crystal; space group; theory; result; expt.
germanium phosphide; P6_3/mmc; r²SCAN+rVV10; "theoretical density 3.89 g/cm3; energy relative to competing phases 9 meV atom⁻¹; atomisation energy per atom 3.82 eV/atom"; GeP (tetragonal high-pressure phase (distorted NaCl), quenched, I4mm): density = 4.9 g/cm³ (X-ray density)
AgPd; P4/nmm; PBEsol; "theoretical density 11.47 g/cm3; D(EF) 0.53 per eV per atom"; -
LaPO4; I41/amd; r2SCAN; "theoretical density 4.69 g/cm3; energy relative to competing phases 42 meV atom⁻¹; atomisation energy per atom 6.37 eV/atom"; LaPO4 (monazite, P21/c): density = 5.08 g/cm³ (calculated from cell)
HfLi2MgS4; I-4; r2SCAN; "theoretical density 3.18 g/cm3; energy relative to competing phases 117 meV atom⁻¹; atomisation energy per atom 4.49 eV/atom"; -
PbFCl-type barium hydride chloride; -; rev-vdW-DF2; "theoretical density 4.21 g/cm3; energy relative to competing phases -43 meV atom⁻¹"; density = 4.15 g/cm³ (PbFCl type)
BrI2La2N; Ibam; r2SCAN; "theoretical density 5.62 g/cm3; energy relative to competing phases 8 meV atom⁻¹; atomisation energy per atom 4.73 eV/atom"; -
MgGa2SiN4; Pmn21; r2SCAN; "theoretical density 4.69 g/cm3; energy relative to competing phases 6 meV atom⁻¹; atomisation energy per atom 4.91 eV/atom"; -
O3RhTl; R3c; r2SCAN; "theoretical density 10.06 g/cm3; atomisation energy per atom 4.04 eV/atom"; -
Ca2H6Ru; Fm-3m; r²SCAN+rVV10; "theoretical density 3.40 g/cm3; energy relative to competing phases -257 meV atom⁻¹; atomisation energy per atom 3.52 eV/atom"; density = 3.32 g/cm³ (fluorite-type metal lattice)
ClNaSSr; P4/mmm; optB86b-vdW; "theoretical density 2.92 g/cm3; energy relative to competing phases 58 meV atom⁻¹"; -
ZnBN; P-3m1; r²SCAN+rVV10; "theoretical density 4.58 g/cm3; energy relative to competing phases 26 meV atom⁻¹; atomisation energy per atom 5.17 eV/atom; D(EF) 0.06 per eV per atom"; -
bismuth selenoiodide; Cmc2_1; r²SCAN+rVV10; "theoretical density 6.38 g/cm3; energy relative to competing phases 30 meV atom⁻¹; atomisation energy per atom 2.70 eV/atom"; BiSeI (Pnma): density = 7.16 g/cm³ (298 K, X-ray)
CaMg2Sn2; I4/mmm; r2SCAN; "theoretical density 4.25 g/cm3; energy relative to competing phases 123 meV atom⁻¹; atomisation energy per atom 2.76 eV/atom; D(EF) 0.29 per eV per atom"; -
AgI4LaO12; Cc; r²SCAN+rVV10; "theoretical density 5.50 g/cm3; energy relative to competing phases 7 meV atom⁻¹; atomisation energy per atom 3.55 eV/atom"; -
silver tricyanomethanide; P-1; r²SCAN+D4; theoretical density 2.76 g/cm3; -
H6LuNaRu; F-43m; r2SCAN; "theoretical density 6.21 g/cm3; energy relative to competing phases -101 meV atom⁻¹; atomisation energy per atom 3.42 eV/atom"; -
LaBN2; P-6; r2SCAN; "theoretical density 4.80 g/cm3; energy relative to competing phases 274 meV atom⁻¹; atomisation energy per atom 6.21 eV/atom"; -
LiMgRh3Zn; P-6; PBE; "theoretical density 7.89 g/cm3; energy relative to competing phases 42 meV atom⁻¹; atomisation energy per atom 3.86 eV/atom; D(EF) 0.48 per eV per atom"; -
MgRh2Sn; Fm-3m; PBEsol; "theoretical density 9.44 g/cm3; D(EF) 0.46 per eV per atom"; -
Se5Y6; C2/m; r2SCAN; "theoretical density 5.55 g/cm3; energy relative to competing phases 12 meV atom⁻¹; atomisation energy per atom 5.21 eV/atom; D(EF) 0.52 per eV per atom"; -
Ba2CuHg; R3m; r2SCAN; "theoretical density 5.50 g/cm3; energy relative to competing phases 77 meV atom⁻¹; atomisation energy per atom 2.36 eV/atom; D(EF) 0.97 per eV per atom"; -
BNi4Pd2Sc2; P4/mmm; r2SCAN; "theoretical density 7.87 g/cm3; energy relative to competing phases 29 meV atom⁻¹; atomisation energy per atom 5.15 eV/atom; D(EF) 0.54 per eV per atom"; -
HNbSe2; R3m; r²SCAN+rVV10; "theoretical density 6.16 g/cm3; energy relative to competing phases -59 meV atom⁻¹; atomisation energy per atom 4.51 eV/atom"; -
Be2VO3F3; C2; r2SCAN; "theoretical density 2.45 g/cm3; energy relative to competing phases 15 meV atom⁻¹; atomisation energy per atom 5.63 eV/atom"; -